Simulation summary

When HF-induced Si–Si bond scission in the silicon model cluster Si(OH)₃–SiH₃ in the aqueous phase (1 M etchant, 2 more waters treated explicitly, associative channel) is calculated with PBE0-D3(BJ)/SMD//B3LYP-D4 (remark: this method missed its lab check), the Δ‡G at 25 °C (greatest increase from the reactants or any preceding local minimum) is 85.4 kJ mol⁻¹ and the decadic logarithm of the Eyring–Polanyi rate per bond in s⁻¹ at 25 °C with etchant at 1 mol dm⁻³ is -2.2.

When Si–O bond cleavage in Si(OSiH₃)F₂-OSiH₃ (a cluster model of SiO₂) by HF₂⁻ in aqueous solution (1 M etchant plus 3 more explicit water molecules, associative channel, second alternative to the lowest channel identified) is calculated with ωB97M-V/SMD//B3LYP-D4 (remark: this method missed its lab check), the Δ‡G at 25 °C (greatest increase from the reactants or any preceding local minimum) is 24.7 kJ mol⁻¹.

We ran r2SCAN-D4/SMD//B3LYP-D4 on HF-mediated B–O bond cleavage of [BF₃-OH]⁻ in water (extra explicit H2O: 3, etchant: 1 mol/L, pathway: direct, no adduct) (remark: this method missed its lab check) and found that its Δ‡G at 25 °C (greatest increase from the reactants or any preceding local minimum) is 104.1 kJ mol⁻¹ and its decadic logarithm of the Eyring–Polanyi rate per bond in s⁻¹ at 25 °C with etchant at 1 mol dm⁻³ is -5.4.

When the reaction of the F⁻ anion with Si(OSiH₃)₂(OH)–OH (model compound for SiO₂) that cleaves the Si–O linkage in water (plus 3 explicit H2O, etchant conc. 1 M, proceeding associatively on a path other than the lowest found) is calculated with LC-ωPBE-D3(BJ)/SMD//B3LYP-D4 (remark: this method missed its lab check), the Δ‡G at 25 °C (greatest increase from the reactants or any preceding local minimum) is 98.5 kJ mol⁻¹.